Calculated properties

## α-cristobalite SiO2(101) with a single-silanol density of 4.9 nm⁻², band of the Si-O stretch of OH bonded to Si (mixed with the motion of the slab's own bonds; 3 modes per cell) at the reacting site after the step Y-O-H* + HfCl4 → Y-O-HfCl3* + HCl (earlier: YCp3 binds at O-H and loses Cp as CpH, then H2O replaces the grafted group's Cp with OH, releasing CpH (twice)), cell area 1.6 nm²
GGA-PBEsol results
remark: another conformer than in r2SCAN+rVV10; one OH had gained or lost an atom beforehand, which the equation doesn't show; the product may have lower forms
d_avg of the bonds involved in the stretching mode: 1.637 Å